Calculated properties

An ordered monolayer of the sulfonic acid C4H10O3S (R-SO3H → RSO3* + ½ H2, R = butyl) on bare Ir(111) was studied in BEEF-vdW on rev-vdW-DF2 geometries (remark: not checked against measurements; a thicker slab probably binds a little more strongly; a small difference, which magnifies errors), where its differential reaction energy per molecule from 3.93 to 4.49 molecules/nm² (negative = favorable) equals -0.7 eV and its differential reaction energy per molecule from 4.49 to 5.24 molecules/nm² (negative = favorable) equals 1.4 eV.
Within RPBE, interstitial B at the tetragonal MoSi2(110)/Ru(0001) coincidence interface (1 solute per 1.24 nm², 7:19 surface unit cell match, twist angle 4.2°, Ru strain 1.6% and 1.3%) (remark: not checked against measurements; an idealized interface, with no sites tried inside the Ru) is found to have a minimum segregation energy over all sites, referenced to an interstitial site in bulk MoSi2 (negative = attractive) of -1.68 eV.
Sn diffusion along the coincidence-site-lattice interface between Cu(111) and Ru(0001) (near-coincidence match 13:12, rotated through 16.1°, Ru layer strained in plane by -2.7% and -2.7%) was studied in RPBE (remark: the same calculation in r2SCAN missed its lab check; an idealized interface), where its Q along [-101] (formation + migration) equals 1.33 eV, its Q along [1-21] (formation + migration) equals 1.33 eV, its activation energy in the easiest direction minus the bulk value equals -0.13 eV and its lowest grain-boundary diffusion activation energy relative to bulk, including the segregation energy equals -0.63 eV.
Interstitial He in MoN (Pnma) (most stable site, He next to 4 N and 3 Mo, He taken from He gas) was studied in RPBE on rescaled r2SCAN geometries (remark: not checked against measurements; the defect's cell may have distorted, which slightly raises its energy), where its E_sol (no ZPE) equals 4.66 eV and its E_sol incl. r2SCAN ZPE equals 4.82 eV.
niobium nitride (NbN) (Fm-3m, #225) (under uniaxial strain perpendicular to (110), in-plane lattice parameters fixed) was studied in r2SCAN meta-GGA (remark: in r2SCAN the structure is unstable, or nearly so, even before it's strained), where its true stress in tension at 18% strain equals 38.6 GPa, its true stress in tension at 21% strain equals 41.7 GPa, its true stress in tension at 24% strain equals 44.5 GPa, its true stress in tension at 27% strain equals 47.0 GPa, its true stress in tension at 30% strain equals 48.6 GPa and its true stress in tension at 33% strain equals 49.4 GPa.
an Rh atom inserted into amorphous Zr2Al2O7 (0 charge state, average over supercells) was studied in HSE06 on r2SCAN geometries (remark: not checked against measurements; a learned potential made the glass), where its diffusion barrier for 10 Å of travel starting at the global-minimum site equals 1.63 eV.
Within RPBE on rescaled r2SCAN geometries, a freestanding 1.22 nm (112) film of diplatinum silicide (Pt2Si) (I4/mmm, #139) (6-layer slab) (remark: not checked against measurements) is found to have an excess energy with respect to bulk at 0 K of 0.187 eV/atom and a surface excess energy based on nominal area at 0 K of 1.15 J m-2.
Ti on Hf's site in HfZrO4 (Pc) (net spin 0 μB at charge 0 and 1 μB at charge -1) was studied in DD-r2SCAN (remark: such values missed their lab check), where its E_rel (q = 0, from the q = -1 geometry) equals 1.10 eV, its Huang–Rhys factor in charge state 0, starting from the geometry of charge state -1 equals 21, its effective phonon energy at charge 0, 0/-1 configuration coordinate equals 46 meV, its E_rel (q = -1, from the q = 0 geometry) equals 1.16 eV, its Huang–Rhys factor in charge state -1, starting from the geometry of charge state 0 equals 24 and its effective phonon energy at charge -1, 0/-1 configuration coordinate equals 42 meV.
Within PBE0-D3(BJ)/SMD//B3LYP-D4, the aqueous oxidation of the Si-Si bond of SiH(OSiH3)(SiH3)-SiH3 (a cluster model of silicon's native oxide) by ClO⁻ (3 further explicit waters, etchant at 1 mol/L, a second alternative to the lowest path found, multistep oxidation) (remark: this method missed its lab check; only the oxidant's O transfer was searched, and its Cl transfer may be much faster) is found to have a ΔG‡(25 °C, largest rise from reactants or any earlier minimum) of 47.7 kJ mol⁻¹.
Within RPBE on r2SCAN geometries, substitutional Ni on the Ta site in amorphous Ni50Ta50 (average over sites) (remark: the same calculation in r2SCAN missed its lab check; a learned potential made the glass; only 2 sites gave a value; sites were chosen for an easy hop of the host's atom) is found to have an activation energy offset from tantalum self-diffusion by vacancy hopping (migration energy difference minus vacancy binding energy) of 0.73 eV.
An O atom (bonded to 2 In and 2 Zn at 2.02 to 2.10 Å) in amorphous 3:1:1 indium-gallium-zinc oxide (pristine, quenched model 5) was studied in r2SCAN meta-GGA (remark: such values missed their lab check; a learned potential made the glass), where its ¹⁷O C_Q equals 2.21 MHz and its EFG asymmetry parameter η equals 0.85.
A Ga atom (bonded to 5 O; 3.53 Å from the defect) at interstitial H (charge -1; as a hydroxyl; nearest metals Ga at 2.3 Å, Zn at 2.5 Å, In at 2.6 Å, In at 2.8 Å and Zn at 2.8 Å) in amorphous 3:1:2 indium-gallium-zinc oxide was studied in HSE06 on r2SCAN geometries (remark: such values missed their lab check; a learned potential made the glass; it may ionize in a larger cell; metals trap two of the electrons, and in HSE06 such forms are almost never as stable as charge +1; the sign means little, as η is near 1), where its ⁷¹Ga quadrupole coupling constant (C_Q) equals -10.4 MHz.
Within HSE06 hybrid DFT, an O vacancy with added H and OH near the interface of SiO2 on Si(001) (model 3) (1.8 Å into the a-SiO2 from interface 1) (remark: one site in one model; its depth differs with its charge) is found to have a M_tot (spin) for charge state 0 of 0.00 μ_B.
An O atom (bonded to 3 In and 1 Ga; 3.89 Å from the defect) at interstitial H (charge -1; as a hydroxyl; nearest metals Zn at 2.6 Å, In at 2.6 Å, In at 2.9 Å, In at 2.9 Å and In at 3.0 Å) in amorphous 2:1:2 indium-gallium-zinc oxide was studied in LAK on r2SCAN geometries (remark: such values missed their lab check; a learned potential made the glass; it may ionize in a larger cell; metals trap two of the electrons, and in HSE06 such forms are almost never as stable as charge +1), where its ¹⁷O C_Q equals -3.11 MHz.
Within binary-encounter-Bethe (BEB) theory on G0W0 levels//ωB97X-D3(BJ), gaseous SiMe(OMe)2 (name: dimethoxo(methyl)silicon) (remark: this method missed its lab check) is found to have a maximum of the total ionization cross section σ_ion(E) for electron collisions of 15.9 Å².
Within r2SCAN+rVV10, the etch reaction NiF2(s) + TMEDA(g) → NiF2(TMEDA)(g) (TMEDA = tetramethylethylenediamine) of bulk NiF2 (P42/mnm) (remark: another spin state is close in energy) is found to have an energy change of the overall reaction per etched atom of 1.16 eV.
Within r2SCAN+rVV10//rev-vdW-DF2, adsorbed HCO on Ru(0001) bearing 1.3 preadsorbed 2,3-dimethylbutadiene (dmbd) molecules per nm² (1.59 nm² cell, dmbd: 2,3-dimethylbutadiene) (remark: the same calculation in rev-vdW-DF2 missed its lab check on clean surfaces; an adsorbed state may be short-lived; the clean surface's cell may differ in width) is found to have an adsorption energy difference from the bare surface (positive if weaker) of 0.07 eV.
an H-occupied O vacancy in amorphous In-Al oxide with In:Al = 2:1 (H attached to In (1.83 Å) and a second In (2.09 Å), 2.67 Å from the closest O, charge state q = +1) was studied in r2SCAN meta-GGA (remark: a learned potential made the glass; this method's wavenumbers just missed their lab check), where its largest harmonic wavenumber of the hydrogen vibrations equals 1496 cm^-1 and its Bader charge of H equals -0.47 e.
N-on-O substitutional defect near the amorphous HfO2/amorphous InGaZn4O7 heterointerface (mixed Hf/In/Zn coordination (1/1/2), 0.8 Å inside a-InGaZn4O7 from interface 2) was studied in HSE06 hybrid DFT (remark: one site in one model; includes a wider rearrangement of the stack; not converged with the cell's size; this method missed its lab check), where its U_eff (q = +4) equals 1.23 eV, its U_eff (q = +3) equals -0.40 eV, its U_eff (q = +2) equals 0.25 eV and its U_eff (q = +1) equals 0.06 eV.
a V_N–H complex near the Al2SiO5/GaN(0001) interface (depth 0.8 Å in the GaN, N-polar (000-1) face against Al2SiO5, interface 2) was studied in TASK (remark: one site in one model; a metastable level in HSE06; the passivant doesn't stay bonded at the defect; includes a wider rearrangement of the stack; its depth differs with its charge; the same calculation in HSE06 missed its lab check), where its E_t − E_v (+2/+1), GaN equals 2.39 eV.
an O vacancy with added N near the interface of Al2O3 on GaN(0001) (1.1 Å into the amorphous Al2O3 from interface 2, the N face, (000-1), of GaN against Al2O3) was studied in HISS (remark: one site in one model; the defect moves or rebonds away from this site; not checked against measurements), where its ΔE_rxn for passivation at E_F = (E_C + E_V)/2 of GaN (molecular N2 reservoir, negative = exothermic) equals -1.39 eV and its passivation reaction energy (negative if exothermic) from NH3, releasing 3/2 H2, Fermi level at mid-gap of GaN equals -0.17 eV.
A surface N atom (bonded to 2 Si, and to C of the adsorbate; 0.3 Å below the adsorbate-free surface's top heavy atom; one of 2 alike) beside intact adsorbed hexafluoroacetylacetone (enol) on bare β-Si3N4(0001) (coverage 0.67 per nm²) was studied in r2SCAN+rVV10 (remark: the surface is metastable, as it has a lower form; at best metastable, as a reacted form is lower), where its smallest bonded N–Si distance equals 1.71 Å, its longest N-Si bond distance equals 1.72 Å and its length of the N-C bond to the adsorbed species equals 1.45 Å.
A Ga atom (bonded to 4 O at 1.81 to 1.88 Å) (the lower in coupling of 2 such) in amorphous In-Ga oxide (In:Ga = 1:5) (defect-free, quenched sample 8) was studied in r2SCAN meta-GGA (remark: such values missed their lab check; a learned potential made the glass), where its ⁷¹Ga quadrupole coupling constant (C_Q) equals 13.4 MHz and its EFG asymmetry parameter η equals 0.10.
Within ωB97M-V/SMD//B3LYP-D4 with 12 explicit outer waters, aqueous-phase [Ta(C6H5O)(OH)5]− (octahedral, singlet, ligand bound by 1 phenolic O; ligand, in any protonation state: phenolate) is found to have a net IAO charge on the outer-sphere waters of -0.11 e.
A pair made of Ca incorporated on the Ga sublattice and Zn incorporated on the Ga sublattice in β-gallium oxide (C2/m, #12) (charge -1, spin 1/2, on the Ga site with 4 O at a mean 1.84 Å and the Ga site with 6 O at a mean 2.00 Å, about C1 symmetry, nucleus: Ga with 4 O at 1.83 to 1.87 Å, 3.43 Å from the atom with the most spin) was studied in PBEsol on HSE06 geometries (remark: the isotropic part lacks core polarization), where its gallium-69 contact hyperfine constant equals -18.9 MHz and its ⁶⁹Ga anisotropic hyperfine parameter b (A∥ = a + 2b) equals 0.60 MHz.
sodium chloride (NaCl) (Fm-3m, #225) (under uniaxial tension along [100], all other stress components relaxed) was studied in r2SCAN meta-GGA (remark: on a k-mesh that may miss the band edges; past the first instability in r2SCAN), where its calculated bandgap under a tensile strain of 14.4% equals 5.61 eV, its calculated bandgap under a tensile strain of 15% equals 5.60 eV, its calculated bandgap under a tensile strain of 15.6% equals 5.59 eV, its calculated bandgap under a tensile strain of 16.2% equals 5.58 eV, its calculated bandgap under a tensile strain of 17.5% equals 5.56 eV and its calculated bandgap under a tensile strain of 20% equals 5.52 eV.
the aqueous cleavage of the Sn-O bond of Sn(OH)3-OZn(OH)(H2O)2 (a cluster model of an oxide of In, Ga, Zn or Sn, such as IGZO or ITO) by HF (3 further explicit waters, etchant at 1 mol/L, an alternative to the lowest path found, a path on which the metal first binds the new group) was studied in PBE0-D3(BJ)/SMD//B3LYP-D4 (remark: this method missed its lab check; the metal has fewer neighbors than in many solids, so may react far more easily than its film; the metal may hold too few waters; ωB97M-V's barriers on metals are below measured ones; forms with a further bridge, which can be much lower, were left out), where its ΔG‡(25 °C, largest rise from reactants or any earlier minimum) equals 50.1 kJ mol⁻¹.
RhH(CO)4* → Rh(CO)4* + H* on Rh(111) precovered with 9.9 H/nm² (surface cell area 1.01 nm²) was studied in harmonic transition-state theory on rev-vdW-DF2 (remark: this method missed its lab check on clean surfaces' barriers; may be too fast, as any rise to the separated fragments isn't counted), where its base-10 logarithm of the reaction probability per incident gas molecule at 300 °C, if not blocked by the layer equals 0.0.
Within transition-state theory with Eckart tunneling on ωB97M-V//ωB97X-D3(BJ), the gas-phase ligand exchange MoH2Cp2 + Al(N(CH3)2)3 → MoH(N(CH3)2)Cp2 + AlH(N(CH3)2)2 (remark: not checked against measurements) is found to have a log10 of the ratio of reaction rate to collision rate at 100 °C in the high-pressure limit of -21.6, a log10 of the ratio of reaction rate to collision rate at 200 °C in the high-pressure limit of -18.6, a log10 of the ratio of reaction rate to collision rate at 300 °C in the high-pressure limit of -16.6 and a log10 of the ratio of reaction rate to collision rate at 400 °C in the high-pressure limit of -15.2.
Within r2SCAN meta-GGA, La on Hf's site next to interstitial H in monoclinic HfO2 (P21/c) (charge 0, C1 symmetry, local vibrational mode: the highest of 2, mainly a stretch of O-H) is found to have a harmonic wavenumber ν̃ of 3505 cm^-1, a harmonic LVM frequency ω after D-for-H substitution at the defect of 2549 cm^-1 and a harmonic frequency ω with an O atom 0.98 Å away from the defect's H labeled as ¹⁸O instead of ¹⁶O of 3494 cm^-1.
Within HISS, a Si vacancy near the interface of a HfO2/SiO2 stack on Si(001) (interface 1, upper Si (001) face/SiO2, 3.0 Å on the Si side, 4 Si coordination at the site, E_F = E_V of Si, vs. Si) (remark: one site in one model; a nearby site is lower; a lower state of another sort isn't counted; not checked against measurements) is found to have a formation energy (q = 0) of 4.77 eV and a formation energy (q = -1) of 5.51 eV.
Tc incorporated on the Zr sublattice in baddeleyite (zirconia) (charge +3, atom: O with 1 Tc at 1.79 Å and 2 Zr at 2.31 to 2.36 Å, 1.8 Å from the defect) was studied in PBEsol ΔSCF on r2SCAN geometries (remark: such values missed their lab check; less sure, as charge may have moved towards the hole), where its O 1s core-level shift relative to the same site in the perfect crystal equals 1.75 eV and its O 1s core-level shift with respect to the site-averaged pristine bulk value equals 1.52 eV.